First-principles data

Cu₂Sb₃ (R-3c) / r²SCAN / formation energy: 0.1 eV/atom
RaIrPtO6 (P312) / mBEEF (remark: doubtful: it includes the strain energy of another functional's geometry) / formation energy: -1.3 eV/atom
FeCo6Pd2 (C2/m) / MACE-MPA-0 (machine-learned potential) / formation energy: 0.1 eV/atom
Al2B6P2Sb5As (Cm) / GGA-PBEsol / formation energy: 0.3 eV/atom